Computed values

With LDA, we obtain for orthorhombic SnS (Cmc2₁, #36) ((001) in-plane biaxial strain of -1.5%) a theoretical energy band gap of 0.9 eV. When unstrained SnS (orthorhombic, Pnma) is measured, the band gap is 1.09 eV (300 K, direct).
With HSE06, we obtain for trigonal La₂Ag₂SiZn (P3m1, #156) (using the La₂Ag₂SiSn cell parameters) a theoretical energy band gap of 0.0 eV.
Calculations on cubic Ge₃P₄ (P4̄3m, #215) with MGGAC yield a theoretical energy band gap of 0.8 eV.
With SCAN, we obtain for trigonal Al₂PSb (P3m1, #156) (at a pressure of 1 GPa) a theoretical energy band gap of 0.7 eV.
With HSE06, we obtain for tetragonal LiCa₂NTe (P4/mmm, #123) a theoretical energy band gap of 1.3 eV.
Calculations on tetragonal Zr₃GeO₈ (I4̄2m, #121) ((110) in-plane biaxial strain of -1%) with HSE06 yield a theoretical energy band gap of 5.6 eV.
With r2SCAN, we obtain for Fe3S4 (Fd-3m) (at 5 GPa) a theoretical energy band gap of 0.0 eV.
Calculations on hexagonal CsNaS (P6̄m2, #187) with PBEsol yield a theoretical energy band gap of 1.9 eV.